- hexagonal Hf₄C₂TeSe (P6̄m2, no. 187): DFT-r2SCAN shortest Hf–C bond length 2.31 Å, shortest Hf–Se bond length 2.78 Å, shortest Hf–Te bond length 2.93 Å
- orthorhombic PuMgCsSe₃ (Cmcm, no. 63): r2SCAN+rVV10 shortest Mg–Se bond length 2.53 Å, shortest Pu–Se bond length 2.94 Å, shortest Cs–Se bond length 3.64 Å
- CsKPbF6 (P312): DFT-r2SCAN shortest Pb–F bond length 2.08 Å, shortest K–F bond length 2.64 Å, shortest Cs–F bond length 3.02 Å
- Th2SbON (I-4m2): DFT-r2SCAN shortest Th–N bond length 2.37 Å, shortest Th–O bond length 2.37 Å, shortest Th–Sb bond length 3.50 Å
- monoclinic PuScBr₅ (P2₁/m, no. 11): r2SCAN+rVV10 shortest Sc–Br bond length 2.73 Å, shortest Pu–Br bond length 2.97 Å
- monoclinic IrLa₆Se₃S₂ (C2/m, no. 12): r2SCAN+rVV10 shortest La–Ir bond length 2.87 Å, shortest La–S bond length 2.93 Å, shortest La–Se bond length 3.04 Å
- triclinic C₁₁H₁₂FIN₄O₃ (P1, no. 1): r2SCAN+rVV10 shortest H–O bond length 0.97 Å, shortest H–N bond length 1.01 Å, shortest C–H bond length 1.08 Å, shortest C–N bond length 1.33 Å, distance between nearest carbon atoms 1.37 Å, shortest C–F bond length 1.41 Å
- tetragonal PtPd₆Ti (P4/mmm, no. 123): DFT-r2SCAN distance between nearest palladium atoms 2.71 Å, shortest Ti–Pd bond length 2.74 Å, shortest Pd–Pt bond length 2.76 Å
- triclinic C₁₄H₂₈N₂O₈ (P1̄, no. 2): r2SCAN+rVV10 shortest H–O bond length 1.05 Å, shortest H–N bond length 1.07 Å, shortest C–H bond length 1.08 Å, shortest C–O bond length 1.22 Å
- cubic La₃Sb₅O₁₂ (I4̄3m, no. 217): DFT-r2SCAN shortest Sb–O bond length 1.96 Å, shortest La–O bond length 2.38 Å
- rhombohedral Au₂AgPdBa₆ (R3, no. 146): DFT-r2SCAN shortest Ba–Pd bond length 3.20 Å, shortest Ba–Au bond length 3.30 Å, shortest Ba–Ag bond length 3.40 Å
- orthorhombic Fe₁₀Er₉Ge₁₀ (Immm, no. 71): DFT-r2SCAN distance between nearest iron atoms 2.48 Å, shortest Fe–Ge bond length 2.49 Å, distance between nearest germanium atoms 2.70 Å, shortest Er–Ge bond length 2.80 Å